Calculated properties

formula	space group	system	theory	remark	magnetic moment per atom [μB per atom]
Au5Mo	#189	+1% isotropic strain within the (0001) plane	DFT-HSE06	doubtful: the run may have ended in a false, metastable or unconverged electronic or spin state	0.22
F6K2Ru	#164	-	DFT (LDA)	-	0.22
CMn2	#58	-	DFT-PBEsol	-	0.98
Au6CoLiMn	#8	-	DFT-HSE06	doubtful: the cells may be in different spin or electronic states, so their differences needn't come from the stated change	0.80
NaAc2RuSe6	Fm-3m	-	DFT-r2SCAN	not the ground state	0.28
B2MgMn2	#139	-	DFT-r2SCAN	doubtful: it relaxed to a cell whose proportions differ from the given one's by over 8%	0.84
wolframite-type MoNiO4	-	at p = 20 GPa	DFT-HSE06	-	0.33
CoRuSc4	#123	+1% isotropic strain within the (001) plane	DFT-PBEsol	-	0.11